Task: estimate the LDA result for a neutral H monovacancy (V_H) (next to 2 In) in BiInH6 (bismuth indium hydride) (space group #123) (cell size N_atoms = 32).
Answer: DOS near E_F (about ±0.4 eV) 0.113 states/eV per atom

Q: What does optB88-vdW give for a neutral Al monovacancy (V_Al) in In2AlAs3 (indium aluminum arsenide) (space group #119) (30-atom simulation cell, with respect to the elemental phases) (remark: doubtful: it includes the strain energy of another functional's geometry)?
A: The defect formation enthalpy ΔH_f is 3.73 eV.

Q: What does PBEsol give for a (110) slab of YPaO4 (yttrium protactinium oxide) (space group #141) (7.5 Å thick film)?
A: The electron affinity χ is 1.97 eV.

Q: What does RPBE give for TaNbTe8 (tantalum niobium telluride) (space group #89)?
A: The G_Hill is 19.35 GPa, the E_Hill is 47.18 GPa, the Γ-point frequency of the computational cell's topmost phonon branch is 205.8 cm^-1, the VRH Poisson's ratio is 0.219, the polycrystalline longitudinal sound velocity is 2.816 km s⁻¹ and the transverse elastic wave velocity in the polycrystal is 1.689 km s⁻¹.

Task: estimate the PBE result for a (11-20) slab of Cd2HgZn2S5 (cadmium mercury zinc sulfide) (space group #160) (8.1 Å thick film).
Answer: electron affinity χ 4.43 eV

Q: What does PBE give for a film with its surfaces parallel to the (10-10) planes of PtSb (platinum antimonide) (around 11 angstroms thick, outermost antimony swapped out for lead)?
A: The DOS near E_F (about ±0.2 eV) is 0.472 states/eV per atom.

Task: estimate the r²SCAN result for a (11-20) slab of rhombohedral GeTe (6.3 Å thick film).
Answer: electron affinity χ 4.34 eV
As measured, GeTe (R3m) has an electron affinity of 4.2 eV (2e+20 carriers per cm³, from Al-Al2O3-GeTe junction, tunnelling).

Q: What does PBEsol give for SiGeS2Se2 (space group #1) (remark: doubtful)?
A: The harmonic average of the effective mass of holes over crystal directions is 0.470 m_0.

Q: What does PBE give for a (110) slab of cristobalite-like GeSe2 (space group #122) (8.2 Å thick film) (remark: doubtful: it includes the strain energy of another functional's geometry)?
A: The surface energy σ is 0.50 J m⁻².

Task: estimate the PBEsol+D3 result for the (0001) surface of β-Si3N4 (space group P63/m) (7.3 Å film).
Answer: ionization potential 5.73 eV

Q: What does PBEsol give for NbTaP2O10 (space group #99) (remark: doubtful: it includes the strain energy of another functional's geometry)?
A: The formation energy is -2.60 eV atom⁻¹.

Q: What does HSE06+D4 give for InAl3N4 (space group P3m1)?
A: The computed largest energy gap near the Fermi level is 2.608 eV and the computed occupied-unoccupied gap is 2.608 eV.

Q: What does PBEsol give for a neutral O vacancy (next to 2 Hf and 1 Ti) in HfTiO4 (space group P21212) (24-atom cell, from the pure elements)?
A: The defect formation enthalpy ΔH_f is 6.21 eV.

Task: estimate the HSE06@PBE result for a (010) slab of orthorhombic CaH2 (8.9 Å thick film).
Answer: ionization potential 5.10 eV

Task: estimate the PBE result for a (001) slab of rock-salt ScN (space group #225) (11.3 Å thick film) (remark: doubtful: the gap is so narrow that the bands may be crossed or inverted).
Answer: computed bandgap energy 0.04 eV
Experiment gives bulk ScN (Fm-3m) a band gap of 0.9 eV.

Q: What does PBE+D3 give for an atomically thin sheet of ZnSe (zinc selenide) (space group #129) (1 ML)?
A: The ionization potential is 5.87 eV.
As measured, ZnSe (F-43m) has an ionisation energy of 6.7 eV (sum of band gap and electron affinity).

Task: estimate the WC result for a (10-11) slab of rhombohedral Bi (7.6 Å thick film) (remark: doubtful).
Answer: electron work function 4.33 eV
Experimentally, Bi (R-3m) has a work function of 4.22 eV (photoelectric).

Q: What does MACE-MPA-0 (machine-learned potential) give for a (111) slab of cubic Rb2Se (9.2 Å thick film)?
A: The surface energy σ is 0.13 J m⁻².

Q: What does PBE give for a (0001) slab of lonsdaleite (C) (space group #194) (18.7 Å film with H-terminated surfaces)?
A: The electron affinity χ is 0.84 eV.

Q: What does RPBE give for a neutral O interstitial in Cd5S4Se (space group R3m) (30-atom cell, from the pure elements) (remark: doubtful: it includes the strain energy of another functional's geometry)?
A: The defect formation enthalpy ΔH_f is 0.54 eV.

Task: estimate the WC result for the (110) surface of rock-salt PbSe (space group Fm-3m) (8.6 Å film).
Answer: computed E_g^dir 1.121 eV
Experiment gives bulk PbSe (rocksalt, Fm-3m) a smallest direct gap of 0.29 eV (300 K).

Task: estimate the PBE+D3(BJ) result for HfTiSe4 (hafnium titanium selenide) (space group #12).
Answer: formation energy -1.21 eV atom⁻¹

Task: estimate the PET-OMat-S (machine-learned potential) result for a neutral Mg vacancy (next to 4 Te) in Mg2Zn3SeTe4 (space group Cm) (30-atom cell, from the pure elements).
Answer: defect formation enthalpy ΔH_f 3.02 eV

Q: What does PBEsol give for the (100) surface of Nb3MoCN2 (space group I4mm) (4.4 Å film)?
A: The DOS near E_F (about ±0.2 eV) is 0.551 states/eV per atom.

Task: estimate the HSE06 result for a (010) slab of Ga3PAsSb (space group #44) (6.1 Å thick film).
Answer: computed bandgap energy 0.00 eV

Task: estimate the EAM (force field) result for CoCuAl3 (space group P3m1).
Answer: minimum optical phonon frequency ω_min at the Γ point (imaginary modes negative) 105.7 cm^-1

Task: estimate the LDA result for Cd3HgZnSe5 (cadmium mercury zinc selenide) (space group #8).
Answer: computed occupied-unoccupied gap 0.026 eV

Q: What does PBEsol give for F incorporated on the O sublattice (F_O) in Cu2O (copper oxide) (space group #134) (doped at 1 in 8, biaxially strained by +0.8% in the (001) plane)?
A: The unit-cell edge length a is 4.283 Å, the length of lattice vector c is 4.253 Å, the average distance from the dopant site to its 4 nearest neighbors is 1.995 Å and the ΔV/V (per-atom volumes) is 2.679 %.

Q: What does PBEsol give for neutral Ge on the Si site (Ge_Si) in GeSiO4 (space group #20) (cell size N_atoms = 24)?
A: The avg. 1NN radial relaxation around the defect (+ outward, − inward) is 0.121 Å and the maximum host-atom displacement is 0.138 Å.

Task: estimate the PBE result for a neutral N vacancy (site 2 of 4) in Sc2InN3 (space group P-3m1) (36-atom cell).
Answer: avg. 1NN radial relaxation around the defect (+ outward, − inward) 0.025 Å and maximum host-atom displacement 0.056 Å

Task: estimate the PBEsol result for K4Br3Cl (space group #229).
Answer: average high-frequency dielectric constant 2.909, polarization-averaged long-wavelength refractive index 1.706 and linear birefringence (e-ray index minus o-ray index) 0.000

Q: What does PBE give for Li2ScBiS4 (lithium scandium bismuth sulfide) (space group #12)?
A: The unit-cell edge length a is 12.51 Å, the b lattice parameter is 3.814 Å, the length of lattice vector c is 6.797 Å, the density ρ is 4.104 g/cm^3, the mean NN distance is 2.635 Å and the β (conventional cell) is 98.86 degrees.